Relaxed structures from a DFT study of Ga on Si's site at the perfect screw dislocation in Si (Fd-3m)

They can include metastable forms and reference structures, such as a clean host or a free molecule. Learned potentials proposed many of the starting structures, and made any amorphous part.

The defect in the dipole's cell (GaSi575, charge -1), relaxed in r2SCAN:
576
Lattice="20.3435 -18.8596 1.9249 19.8426 18.8596 -1.9245 0 0 15.3992" pbc="T T T"
Si 28.89 9.814 -0.955
Si 13.283 8.968 -0.687
Si 26.655 9.077 -0.733
Si 13.28 6.613 -0.624
Si 24.411 13.009 -0.573
Si 17.763 5.877 -0.459
Si 24.438 5.927 -0.53
Si 19.973 9.04 -0.49
Si 15.503 9.775 -0.55
Si 22.195 9.845 -0.533
Si 15.5 12.133 -0.516
Si 22.188 12.203 -0.482
Si 19.982 6.683 -0.448
Si 17.72 12.934 -0.442
Si 17.792 3.522 -0.319
Si 17.7 15.29 -0.31
Si 19.911 16.104 -0.289
Si 13.57 -0.452 0.049
Si 15.735 0.364 -0.029
Si 39.057 0.384 0.012
Si 19.849 18.456 -0.042
Si 5.596 0.442 0.081
Si 28.788 0.522 0.309
Si 24.627 -3.506 0.378
Si 13.504 -2.812 0.359
Si 5.487 2.787 0.358
Si 34.522 3.466 0.393
Si 26.838 -2.708 0.528
Si 32.304 2.641 0.518
Si 11.319 -3.702 0.643
Si 7.718 3.512 0.607
Si 11.307 -6.021 0.718
Si 7.712 5.887 0.702
Si 29.145 -6.663 0.839
Si 30.015 6.668 0.848
Si 30.022 9.027 0.922
Si 9.055 -6.687 1.044
Si 9.926 6.658 1.049
Si 9.926 9.023 0.969
Si 31.365 -5.894 1.172
Si 27.748 3.691 1.244
Si 27.761 6.008 1.169
Si 12.161 9.771 1.193
Si 25.546 9.85 1.242
Si 31.35 -3.534 1.261
Si 12.204 2.679 1.35
Si 14.409 5.845 1.347
Si 25.544 12.214 1.302
Si 6.763 -2.664 1.379
Si 16.632 6.646 1.441
Si 23.324 6.707 1.407
Si 16.624 9.003 1.392
Si 23.318 9.065 1.375
Si 18.846 9.807 1.434
Si 14.375 12.916 1.396
Si 4.545 -3.487 1.502
Si 33.578 -2.816 1.523
Si 25.566 2.793 1.529
Si 14.426 3.487 1.493
Si 21.105 5.903 1.484
Si 18.837 12.163 1.478
Si 21.055 12.968 1.467
Si 10.285 -0.549 1.603
Si 18.916 2.735 1.639
Si 21.128 3.547 1.616
Si 21.028 15.322 1.607
Si 33.458 -0.47 1.829
Si 25.504 0.435 1.842
Si 23.339 -0.382 1.916
Si 2.196 0.416 1.908
Si 12.405 0.355 1.883
Si 18.989 0.385 1.904
Si 35.685 0.353 1.917
Si 16.782 -0.432 1.954
Si 6.676 -0.339 2.028
Si 19.157 -16.124 2.182
Si 21.367 -15.308 2.202
Si 21.279 -3.539 2.206
Si 16.831 -2.785 2.185
Si 21.346 -12.954 2.332
Si 19.089 -6.701 2.337
Si 21.307 -5.894 2.347
Si 14.619 -3.589 2.289
Si 23.49 -2.725 2.251
Si 35.654 2.7 2.267
Si 4.361 3.576 2.284
Si 16.88 -12.222 2.373
Si 23.563 -12.151 2.407
Si 16.875 -9.863 2.423
Si 23.562 -9.796 2.439
Si 19.096 -9.058 2.38
Si 14.632 -5.944 2.419
Si 14.657 -13.029 2.465
Si 25.787 -6.638 2.509
Si 28.01 -3.492 2.533
Si 10.154 -2.773 2.511
Si 12.413 -9.091 2.623
Si 25.778 -8.988 2.576
Si 12.417 -6.743 2.63
Si 31.152 3.478 2.564
Si 28.009 -5.848 2.688
Si 8.813 2.869 2.654
Si 31.152 5.843 2.697
Si 28.809 0.573 2.837
Si 8.71 0.563 2.931
Si 28.893 9.827 2.902
Si 7.934 -5.867 3.036
Si 11.059 5.852 3.042
Si 32.5 -6.737 3.111
Si 28.897 2.877 3.083
Si 26.662 9.072 3.146
Si 7.946 -3.498 3.155
Ga 30.234 -2.75 3.218
Si 11.061 3.486 3.182
Si 13.284 6.638 3.23
Si 26.663 6.715 3.159
Si 13.276 9 3.167
Si 24.439 5.93 3.329
Si 15.503 9.783 3.301
Si 22.192 9.838 3.314
Si 15.494 12.139 3.332
Si 24.408 12.999 3.266
Si 17.757 5.869 3.388
Si 19.977 6.677 3.398
Si 19.97 9.033 3.356
Si 22.186 12.195 3.365
Si 17.714 12.941 3.41
Si 34.703 -3.587 3.451
Si 3.394 -2.718 3.484
Si 15.565 2.697 3.474
Si 17.781 3.512 3.526
Si 24.457 3.576 3.455
Si 17.692 15.298 3.542
Si 36.918 -2.788 3.554
Si 22.247 2.766 3.563
Si 19.904 16.108 3.566
Si 26.771 -0.345 3.71
Si 3.241 -0.378 3.822
Si 36.869 -0.433 3.788
Si 15.606 0.355 3.829
Si 22.294 0.415 3.83
Si 39.076 0.383 3.837
Si 19.83 18.458 3.832
Si 13.381 -0.459 3.93
Si 20.103 -0.402 3.858
Si 5.406 0.437 3.9
Si 32.484 0.365 3.879
Si 22.495 -16.093 4.101
Si 18.028 -15.348 4.14
Si 17.952 -3.57 4.124
Si 20.162 -2.755 4.102
Si 24.635 -3.48 4.244
Si 13.49 -2.804 4.207
Si 30.372 -0.521 4.185
Si 5.473 2.796 4.21
Si 18.007 -12.99 4.277
Si 24.689 -12.93 4.334
Si 20.227 -12.181 4.267
Si 20.221 -9.823 4.308
Si 22.443 -9.016 4.349
Si 15.756 -6.727 4.331
Si 22.441 -6.656 4.297
Si 17.974 -5.925 4.255
Si 26.857 -2.676 4.332
Si 34.524 3.497 4.252
Si 13.539 -12.243 4.436
Si 15.757 -9.084 4.364
Si 24.662 -5.845 4.388
Si 32.311 2.687 4.396
Si 26.912 -12.146 4.505
Si 13.539 -9.89 4.501
Si 26.914 -9.791 4.516
Si 11.258 -3.527 4.457
Si 7.658 3.687 4.494
Si 11.266 -5.902 4.554
Si 7.671 6.006 4.568
Si 29.151 -6.668 4.678
Si 30.02 6.649 4.69
Si 29.141 -9.028 4.761
Si 9.931 9.031 4.818
Si 30.019 9.012 4.766
Si 9.051 -6.669 4.902
Si 9.922 6.672 4.893
Si 31.407 -6.011 5.034
Si 27.803 5.883 5.038
Si 31.429 -3.698 5.102
Si 27.812 3.51 5.135
Si 12.163 9.771 5.076
Si 25.531 9.872 5.09
Si 6.772 -2.696 5.199
Si 12.214 2.649 5.227
Si 14.409 5.832 5.194
Si 16.626 9 5.239
Si 23.313 9.066 5.225
Si 25.531 12.226 5.155
Si 4.551 -3.503 5.339
Si 14.434 3.469 5.346
Si 21.097 5.906 5.332
Si 16.632 6.641 5.29
Si 23.315 6.709 5.257
Si 18.849 9.806 5.282
Si 18.842 12.164 5.323
Si 14.381 12.914 5.257
Si 21.062 12.972 5.314
Si 33.6 -2.821 5.398
Si 25.581 2.782 5.381
Si 8.69 0.532 5.452
Si 18.908 2.736 5.484
Si 21.119 3.551 5.463
Si 21.039 15.329 5.451
Si 33.658 -0.458 5.699
Si 6.572 -0.372 5.732
Si 18.969 0.384 5.729
Si 25.692 0.437 5.655
Si 16.779 -0.435 5.757
Si 23.465 -0.374 5.76
Si 2.194 0.415 5.807
Si 35.822 0.359 5.774
Si 12.301 0.324 5.876
Si 19.164 -16.126 6.026
Si 21.376 -15.314 6.048
Si 16.824 -2.786 6.025
Si 14.614 -3.595 6.134
Si 21.285 -3.529 6.064
Si 23.499 -2.717 6.112
Si 35.675 2.701 6.107
Si 4.358 3.575 6.14
Si 21.355 -12.958 6.18
Si 16.886 -12.208 6.226
Si 19.101 -9.048 6.233
Si 19.095 -6.693 6.191
Si 21.314 -5.885 6.199
Si 14.667 -13.009 6.325
Si 23.573 -12.152 6.256
Si 16.88 -9.852 6.276
Si 23.568 -9.796 6.287
Si 14.631 -5.95 6.26
Si 12.407 -9.091 6.445
Si 25.795 -9.01 6.418
Si 12.408 -6.734 6.432
Si 25.792 -6.646 6.351
Si 28.023 -3.492 6.382
Si 8.822 2.755 6.361
Si 31.128 3.479 6.437
Si 28.017 -5.858 6.535
Si 10.164 -2.883 6.504
Si 31.136 5.847 6.557
Si 30.361 -0.568 6.672
Si 28.89 9.813 6.745
Si 10.267 -0.578 6.78
Si 7.918 -5.863 6.894
Si 30.274 -2.883 6.93
Si 11.042 5.847 6.885
Si 32.503 -6.738 7.009
Si 7.917 -3.498 7.033
Si 11.03 3.479 7.004
Si 26.653 6.725 6.961
Si 13.287 8.958 7.014
Si 26.655 9.074 6.969
Si 28.918 2.752 7.08
Si 13.282 6.605 7.077
Si 24.412 13.009 7.127
Si 17.763 5.876 7.24
Si 24.438 5.925 7.17
Si 19.973 9.039 7.209
Si 15.505 9.772 7.15
Si 22.195 9.845 7.166
Si 15.503 12.13 7.182
Si 22.189 12.203 7.217
Si 34.721 -3.589 7.312
Si 3.414 -2.72 7.325
Si 15.582 2.705 7.332
Si 24.452 3.57 7.299
Si 19.982 6.683 7.251
Si 17.722 12.933 7.259
Si 36.927 -2.785 7.421
Si 22.239 2.766 7.403
Si 17.792 3.522 7.38
Si 17.708 15.289 7.393
Si 19.916 16.105 7.413
Si 32.395 0.321 7.577
Si 22.288 0.413 7.633
Si 13.57 -0.453 7.748
Si 3.371 -0.376 7.68
Si 20.081 -0.403 7.684
Si 26.669 -0.373 7.704
Si 36.872 -0.433 7.686
Si 15.735 0.363 7.67
Si 39.061 0.386 7.712
Si 19.851 18.457 7.657
Si 5.596 0.442 7.78
Si 20.15 -2.754 7.949
Si 22.489 -16.091 7.962
Si 18.041 -15.339 7.985
Si 17.94 -3.565 7.973
Si 28.788 0.531 8.002
Si 18.015 -12.985 8.124
Si 20.232 -12.178 8.112
Si 22.44 -6.661 8.146
Si 17.965 -5.921 8.105
Si 24.648 -3.502 8.089
Si 13.502 -2.812 8.058
Si 5.487 2.787 8.057
Si 34.525 3.47 8.091
Si 24.691 -12.928 8.194
Si 20.225 -9.823 8.155
Si 15.752 -9.082 8.215
Si 22.446 -9.018 8.196
Si 15.746 -6.725 8.183
Si 24.663 -5.861 8.236
Si 26.874 -2.7 8.22
Si 32.308 2.647 8.217
Si 13.525 -12.231 8.289
Si 13.524 -9.867 8.35
Si 11.318 -3.703 8.342
Si 7.718 3.511 8.306
Si 26.906 -12.126 8.403
Si 26.911 -9.774 8.394
Si 11.306 -6.022 8.418
Si 7.711 5.886 8.402
Si 29.147 -6.664 8.531
Si 30.015 6.668 8.548
Si 29.147 -9.028 8.614
Si 30.021 9.027 8.622
Si 9.055 -6.688 8.744
Si 9.926 6.655 8.748
Si 9.926 9.02 8.668
Si 31.363 -5.895 8.882
Si 27.753 3.683 8.947
Si 27.763 6.002 8.873
Si 12.163 9.761 8.891
Si 25.546 9.849 8.942
Si 31.348 -3.516 8.977
Si 12.204 2.678 9.049
Si 14.412 5.839 9.047
Si 25.545 12.214 9.002
Si 6.764 -2.664 9.078
Si 16.633 6.645 9.14
Si 23.324 6.707 9.106
Si 16.626 9.001 9.091
Si 23.318 9.064 9.074
Si 18.847 9.806 9.134
Si 14.38 12.913 9.096
Si 4.546 -3.487 9.2
Si 33.585 -2.804 9.234
Si 25.567 2.792 9.229
Si 14.427 3.483 9.193
Si 21.104 5.903 9.183
Si 18.839 12.161 9.177
Si 21.057 12.968 9.166
Si 10.285 -0.55 9.302
Si 18.916 2.736 9.339
Si 21.128 3.547 9.316
Si 21.035 15.322 9.306
Si 33.476 -0.459 9.519
Si 25.502 0.432 9.538
Si 23.336 -0.382 9.616
Si 2.197 0.417 9.608
Si 12.404 0.354 9.582
Si 18.988 0.385 9.603
Si 35.699 0.357 9.616
Si 16.781 -0.431 9.654
Si 6.676 -0.339 9.727
Si 19.158 -16.121 9.881
Si 21.369 -15.305 9.902
Si 21.279 -3.539 9.905
Si 16.827 -2.785 9.884
Si 23.491 -2.725 9.949
Si 21.349 -12.95 10.032
Si 19.089 -6.7 10.036
Si 21.308 -5.894 10.046
Si 14.616 -3.589 9.989
Si 35.655 2.702 9.967
Si 4.361 3.576 9.984
Si 16.882 -12.22 10.073
Si 23.567 -12.146 10.107
Si 16.876 -9.862 10.123
Si 23.568 -9.788 10.138
Si 19.097 -9.057 10.08
Si 14.631 -5.944 10.119
Si 14.659 -13.026 10.164
Si 25.793 -6.624 10.209
Si 10.154 -2.774 10.211
Si 12.413 -9.092 10.323
Si 25.788 -8.98 10.275
Si 12.416 -6.743 10.33
Si 28.041 -3.491 10.273
Si 31.153 3.479 10.261
Si 28.031 -5.86 10.396
Si 8.813 2.868 10.354
Si 31.151 5.844 10.398
Si 28.8 0.56 10.515
Si 8.71 0.562 10.63
Si 28.893 9.827 10.602
Si 7.934 -5.868 10.736
Si 11.059 5.851 10.742
Si 32.507 -6.747 10.806
Si 28.905 2.866 10.79
Si 26.662 9.072 10.846
Si 7.946 -3.498 10.854
Si 30.251 -2.77 10.921
Si 11.061 3.484 10.881
Si 13.285 6.632 10.929
Si 26.662 6.714 10.859
Si 13.279 8.993 10.864
Si 24.439 5.93 11.029
Si 15.505 9.781 11
Si 22.192 9.838 11.014
Si 15.497 12.138 11.033
Si 24.408 13 10.966
Si 17.757 5.869 11.089
Si 19.977 6.677 11.098
Si 19.97 9.033 11.057
Si 22.187 12.196 11.065
Si 17.717 12.94 11.109
Si 34.711 -3.59 11.152
Si 3.398 -2.717 11.183
Si 15.565 2.697 11.175
Si 17.781 3.512 11.226
Si 24.457 3.575 11.154
Si 17.701 15.297 11.24
Si 36.925 -2.787 11.255
Si 22.246 2.767 11.262
Si 19.91 16.108 11.263
Si 26.765 -0.341 11.415
Si 3.242 -0.377 11.522
Si 36.874 -0.433 11.489
Si 15.606 0.355 11.529
Si 22.292 0.416 11.53
Si 39.081 0.383 11.538
Si 19.831 18.457 11.533
Si 13.38 -0.459 11.63
Si 20.102 -0.402 11.557
Si 5.407 0.437 11.599
Si 32.495 0.351 11.566
Si 22.495 -16.093 11.801
Si 18.03 -15.346 11.84
Si 17.948 -3.57 11.822
Si 20.158 -2.755 11.798
Si 30.375 -0.551 11.845
Si 24.636 -3.486 11.937
Si 13.489 -2.804 11.908
Si 5.473 2.796 11.909
Si 18.007 -12.989 11.977
Si 24.689 -12.93 12.034
Si 20.227 -12.18 11.967
Si 20.222 -9.822 12.007
Si 22.444 -9.017 12.048
Si 15.754 -6.728 12.031
Si 22.439 -6.657 11.996
Si 17.972 -5.925 11.955
Si 34.517 3.484 11.954
Si 13.538 -12.245 12.136
Si 15.756 -9.085 12.064
Si 24.662 -5.849 12.091
Si 26.858 -2.669 12.055
Si 32.295 2.676 12.096
Si 26.911 -12.148 12.205
Si 13.538 -9.891 12.201
Si 26.912 -9.792 12.217
Si 11.258 -3.527 12.158
Si 7.658 3.686 12.193
Si 11.265 -5.902 12.254
Si 7.671 6.005 12.268
Si 29.147 -6.681 12.389
Si 30.019 6.649 12.39
Si 29.141 -9.04 12.463
Si 9.93 9.028 12.521
Si 30.019 9.013 12.465
Si 9.05 -6.669 12.602
Si 9.923 6.67 12.594
Si 31.402 -6.022 12.717
Si 27.803 5.882 12.737
Si 31.408 -3.702 12.78
Si 27.813 3.507 12.837
Si 12.162 9.773 12.764
Si 25.53 9.874 12.788
Si 6.773 -2.696 12.9
Si 12.214 2.65 12.927
Si 14.409 5.833 12.895
Si 16.626 9.001 12.94
Si 23.312 9.067 12.925
Si 25.53 12.227 12.855
Si 4.552 -3.503 13.039
Si 14.434 3.47 13.046
Si 21.097 5.907 13.032
Si 16.632 6.641 12.99
Si 23.315 6.71 12.957
Si 18.849 9.806 12.982
Si 18.842 12.164 13.023
Si 14.38 12.914 12.954
Si 21.062 12.972 13.014
Si 33.596 -2.817 13.084
Si 25.58 2.784 13.081
Si 8.691 0.533 13.152
Si 18.908 2.736 13.184
Si 21.119 3.552 13.162
Si 21.04 15.329 13.152
Si 33.658 -0.458 13.401
Si 6.572 -0.371 13.432
Si 18.968 0.384 13.429
Si 25.69 0.44 13.363
Si 16.779 -0.435 13.457
Si 23.463 -0.374 13.458
Si 2.195 0.415 13.507
Si 35.824 0.357 13.473
Si 12.301 0.324 13.576
Si 19.165 -16.126 13.726
Si 21.376 -15.315 13.748
Si 16.824 -2.786 13.724
Si 14.614 -3.595 13.833
Si 21.281 -3.531 13.755
Si 23.493 -2.718 13.803
Si 35.673 2.698 13.809
Si 4.358 3.574 13.84
Si 21.354 -12.958 13.88
Si 16.882 -12.214 13.926
Si 19.098 -9.052 13.932
Si 19.092 -6.695 13.889
Si 21.311 -5.888 13.897
Si 14.66 -13.018 14.025
Si 23.573 -12.154 13.956
Si 16.877 -9.857 13.975
Si 23.567 -9.798 13.988
Si 14.631 -5.95 13.96
Si 12.407 -9.091 14.145
Si 25.793 -9.013 14.119
Si 12.408 -6.734 14.131
Si 25.787 -6.651 14.054
Si 28.008 -3.497 14.102
Si 8.822 2.756 14.06
Si 31.121 3.476 14.141
Si 28.012 -5.865 14.242
Si 10.164 -2.882 14.204
Si 31.134 5.846 14.256
Si 30.356 -0.59 14.367
Si 10.267 -0.577 14.48
Si 7.918 -5.862 14.594
Si 30.265 -2.901 14.623
Si 11.042 5.849 14.585
Si 32.503 -6.737 14.705
Si 7.917 -3.497 14.734
Si 11.03 3.48 14.704
Si 26.651 6.73 14.658
Si 28.914 2.745 14.784
Si 34.719 -3.59 15.007
Si 3.414 -2.72 15.026
Si 15.582 2.706 15.033
Si 24.451 3.572 14.999
Si 36.927 -2.785 15.109
Si 22.239 2.766 15.102
Si 32.389 0.312 15.276
Si 22.289 0.413 15.334
Si 3.371 -0.376 15.38
Si 20.082 -0.403 15.383
Si 26.666 -0.379 15.408
Si 36.867 -0.436 15.388
Si 20.153 -2.754 15.647
Si 22.489 -16.091 15.662
Si 18.039 -15.341 15.685
Si 17.942 -3.565 15.671
Si 18.012 -12.987 15.824
Si 20.23 -12.181 15.812
Si 22.436 -6.665 15.845
Si 17.965 -5.922 15.804
Si 24.69 -12.93 15.894
Si 20.222 -9.826 15.854
Si 15.751 -9.083 15.915
Si 22.442 -9.021 15.896
Si 15.746 -6.726 15.882
Si 24.657 -5.865 15.938
Si 13.523 -12.233 15.989
Si 13.523 -9.868 16.049
Si 26.905 -12.127 16.103
Si 26.909 -9.776 16.096
Si 29.144 -9.027 16.315
